Computed values

[r²SCAN] La₂MgAlN (P4/mmm): states at the Fermi level per eV per atom of its element (La 5d) = 0.34, states at the Fermi level per eV per atom of its element (La 4f) = 0.044, states at the Fermi level per eV per atom of its element (Al 3p) = 0.33, states at the Fermi level per eV per atom of its element (N 2p) = 0.034
[r²SCAN] Pd9Au2In (P4/mmm): states at the Fermi level per eV per atom of its element (Pd 4d) = 1.11, states at the Fermi level per eV per atom of its element (Au 5d) = 0.15, states at the Fermi level per eV per atom of its element (In 5s) = 0.14, states at the Fermi level per eV per atom of its element (In 5p) = 0.18
[r²SCAN] Ta₂Ga (I4/mcm): states at the Fermi level per eV per atom of its element (Ta 5d) = 0.59, states at the Fermi level per eV per atom of its element (Ga 4s) = 0.005, states at the Fermi level per eV per atom of its element (Ga 4p) = 0.073
[r²SCAN] D03 Fe₃Ga (Fm3̄m): states at the Fermi level per eV per atom of its element (Fe 3d) = 1.37, states at the Fermi level per eV per atom of its element (Ga 4s) = 0.047, states at the Fermi level per eV per atom of its element (Ga 4p) = 0.29